[transition-state theory on optB88-vdW//r²SCAN+rVV10] (2×1)-O/W(110) with 1/2 ML of O at 3-fold sites, reaction [C2H6N]* + HfCl4 → Cl* + [C2H6N]HfCl3* at a full inhibitor layer of (dimethylamino)trimethylsilane (bound by SiMe3(NMe2) → SiC3H9* + C2H6N*; 1.2 per nm²), 1.70 nm² cell, gas at 10 Pa (remark: not checked against measurements; a higher saddle may lie on the way; an unconfirmed saddle; other bonds change too; the product can fall back, so it assumes a further step that takes 1 s; with estimated vibrations): log10 of the net rate per site in s⁻¹, ignoring competing reactions (150 °C) = -0.3, log10 of the net rate per site in s⁻¹, ignoring competing reactions (250 °C) = 1.8, log10 of the net rate per site in s⁻¹, ignoring competing reactions (350 °C) = 0.5
[transition-state theory on r²SCAN+rVV10] amorphous HfO2 surface with an OH density of 6.7 nm⁻² and chemisorbed O-MoH(C5H5)2* formed when MoCp2H2 reacts at O-H* and releases H2, H2 adsorbed, 1.19 nm² cell (remark: not checked against measurements; one patch of a glass that a learned potential made; the reference surface relaxed to a lower form): log10 of the rate constant of molecular desorption in s⁻¹ (450 °C) = 13.1
[transition-state theory on rev-vdW-DF2//r²SCAN+rVV10] clean (100) surface of TiN, reaction [C4H7O2]* + MoO2Cl2 → Cl* + [C4H7O2]MoO2Cl* at a full inhibitor layer of butanoic acid (bound by nPrCOOH → C4H7O2* + ½ H2; 5.6 per nm²), less one molecule per cell,, 1.78 nm² cell, gas at 10 Pa (remark: not checked against measurements; from a constrained structure, not a true saddle; in the adsorbed product the ligand only bridges to the surface; no saddle was found; the adsorbed precursor is ionized, so this holds only at about one per cell; the product can fall back, so it assumes a further step that takes 1 s; with estimated vibrations): log10 of the net rate per site in s⁻¹, ignoring competing reactions (250 °C) = -1.2, log10 of the net rate per site in s⁻¹, ignoring competing reactions (400 °C) = -4.3, log10 of the net rate per site in s⁻¹, ignoring competing reactions (550 °C) = -6.3
[transition-state theory on optB88-vdW//r²SCAN+rVV10] a-SiO2 with an OH site density of 4.1 sites/nm², reaction O-H* + Co(iPr-amd)2 → O-Co(iPr-amd)* + HiPr-amd (Co(iPr-amd)2 = bis(N,N'-diisopropylacetamidinato)cobalt) at a full inhibitor layer of (dimethylamino)trimethylsilane (bound by SiMe3(NMe2) + H* → SiC3H9* + C2H7N; 2.8 per nm²), less one molecule per cell,, 1.45 nm² cell, gas at 10 Pa (remark: not checked against measurements; one patch of a glass that a learned potential made; the slab has a lower form; with estimated vibrations): log10 of the net rate per site in s⁻¹, ignoring competing reactions (150 °C) = 2.8, log10 of the net rate per site in s⁻¹, ignoring competing reactions (250 °C) = 2.0, log10 of the net rate per site in s⁻¹, ignoring competing reactions (350 °C) = 0.9
[transition-state theory on rev-vdW-DF2//r²SCAN+rVV10] Cu(111) (clean surface), reaction MoO2Cl2 → MoO2Cl* + Cl* at a full inhibitor layer of acetic acid (bound by AcOH → C2H3O2* + ½ H2; 6.7 per nm²), less one molecule per cell,, 1.48 nm² cell, gas at 10 Pa (remark: not checked against measurements; a small barrier may precede the bound state; from a constrained structure, not a true saddle; the inhibitors move aside, over an unknown barrier; the product can fall back, so it assumes a further step that takes 1 s; the top is only an upper limit; the top may be a constrained point on the way into the layer; with estimated vibrations): log10 of the net rate per site in s⁻¹, ignoring competing reactions (250 °C) = -6.1, log10 of the net rate per site in s⁻¹, ignoring competing reactions (400 °C) = -7.6, log10 of the net rate per site in s⁻¹, ignoring competing reactions (550 °C) = -8.5
[transition-state theory on optB88-vdW//r²SCAN+rVV10] Ru(0001) (clean surface), reaction C3H7O* + H2 → iPrOH + H* at a full inhibitor layer of isopropanol (bound by iPrOH → C3H7O* + ½ H2; 3.8 per nm²), 1.57 nm² cell, gas at 10 Pa (remark: r2SCAN+rVV10 missed its lab check on layers' densities and losses; a lower path may exist; the adsorbed molecule has a nearly broken bond; the loss may only thin the layer): log10 of the net rate per site in s⁻¹, ignoring competing reactions (150 °C) = -1.5, log10 of the net rate per site in s⁻¹, ignoring competing reactions (250 °C) = -0.7, log10 of the net rate per site in s⁻¹, ignoring competing reactions (350 °C) = -0.1, log10 of the net rate per site in s⁻¹, ignoring competing reactions (450 °C) = 0.3